DFT results

At the r²SCAN level, stillwellite-type PrGeBO$_{5}$ in P3$_{1}$ shows an average atomic basin volume of praseodymium from Bader analysis of 17.0 Å^3, an average atomic basin volume of germanium from Bader analysis of 7.9 Å^3, an average atomic basin volume of boron from Bader analysis of 1.2 Å^3 and an average atomic basin volume of oxygen from Bader analysis of 13.9 Å^3.
According to r²SCAN, Y$_{2}$Mg$_{3}$Cu$_{9}$ in C222 has a mean Bader effective charge Q$_{B}$ of Y of 1.69 e, a mean Bader effective charge Q$_{B}$ of Mg of 1.52 e and a mean Bader effective charge Q$_{B}$ of Cu of -0.88 e.
According to r2SCAN+U+rVV10, AuTiF$_{6}$ in C2/m (remark: elastically unstable) has an elastic stiffness C11 of 29.8 GPa, an elastic stiffness C12 of 31.4 GPa, an elastic stiffness C13 of 31.4 GPa, an elastic stiffness C22 of 107 GPa, an elastic stiffness C23 of 43.8 GPa and an elastic stiffness C33 of 56.7 GPa.
At the r²SCAN level, Ge(SO3)2 in P21/c shows a shear modulus G of 33.6 GPa, a Young modulus of 81.0 GPa, a Poisson's ratio of 0.21, a density ρ of 3.29 g cm⁻³, a modulus of hydrostatic compression of 36.1 GPa and a universal anisotropy index A^U of 5.9.
At the r²SCAN level, Cu15Si4-type Li$_{15}$Ge$_{4}$ shows a CIELAB lightness of 71, a color coordinate a* of -6, a color parameter b* of 3 and a CIELAB chroma C* of 7.
At the r²SCAN level, NbVRh6 in P4/mmm shows an optical absorption per unit volume of a small spherical particle in water between 400 and 700 nm of 6.3 μm²/μm³ and an optical absorption per unit volume of a small spherical particle in water between 700 and 1350 nm of 2.1 μm²/μm³.
According to r²SCAN, Nb3Ni2Si in Fd-3m has an ε$_{2}$ at 0.5 eV excluding the intraband (Drude) term of 113, an ε$_{2}$ at 0.75 eV excluding the intraband (Drude) term of 91, an ε$_{2}$ at 1 eV excluding the intraband (Drude) term of 61, an ε$_{2}$ at 1.25 eV excluding the intraband (Drude) term of 38, an ε$_{2}$ at 1.5 eV excluding the intraband (Drude) term of 28 and an ε$_{2}$ at 2 eV excluding the intraband (Drude) term of 23.
At the r²SCAN level, Zr$_{2}$TiNi$_{4}$As$_{4}$ in Pm (remark: metallic, and in good metals electrons carry most of the heat) shows a bulk/shear modulus ratio of 2.14, a longitudinal speed of sound of 5.65 km/s, a sound velocity v$_{T}$ (shear mode) of 3.03 km/s, a Debye velocity of 3.38 km/s, a Debye temperature T$_{D}$ of 403 K and a minimum lattice thermal conductivity of 1.0 W m⁻¹ K⁻¹.
According to r²SCAN, Mg$_{2}$Pd$_{3}$Si in Cmmm has an ε$_{2}$ at 3 eV excluding the intraband (Drude) term of 7.5 and an ε$_{2}$ at 5 eV excluding the intraband (Drude) term of 6.0.
According to r²SCAN, PbCrPuO$_{6}$ in P$\bar{3}$1c has an effective DOS N$_{v}$ (T = 300 K) of 3.2e+20 per cm³, a ΔE to next VB (same spin) of 0.00 eV and a splitting between the highest spin-up and highest spin-down valence states of 0.72 eV.
At the r2SCAN+rVV10 level, SrAu$_{2}$Te$_{2}$ in I4$_{1}$/amd shows a theoretical minimum direct band gap of 1.40 eV and a theoretical band gap including spin-orbit coupling of 1.29 eV.
According to r²SCAN, LaCu2Sn2 in P21/m has a CIELAB lightness of 77, a color coordinate a* of 0.00, a color parameter b* of 1 and a CIELAB chroma C* of 1.
At the r²SCAN level, La2Pd4CuGa3 in P-4m2 shows an atomic volume of 19.3 Å³/atom.
According to r²SCAN, CaLaPt$_{2}$Zn$_{4}$ in Amm2 has a D(E$_{F}$) with spin-orbit interaction of 0.47 per eV per atom and a cohesive energy including spin-orbit coupling of 3.45 eV atom⁻¹.
According to r2SCAN+rVV10, BeSc6Br10 in P-1 has an effective mass of holes at 16° to the b-axis of 2.6 m0, a hole effective mass m$_{h}$* at 10° from the (100) normal of 3.1 m0 and a hole effective mass at 8 degrees from the crystallographic c direction of 6.0 m0.
At the r²SCAN level, Ti$_{4}$AuGaN$_{2}$ in P$\bar{6}$m2 shows an unscreened intraband plasma energy of 2.85 eV, a smallest principal Drude plasma energy ħω_p of 2.42 eV, an energy of the lowest plasmon mode of 14.80 eV, a −ε′/ε″ (633 nm) of 0.01, a solar absorptance at zero transmittance of 42 % and a daylight transmittance of a 10 nm film of 23 %.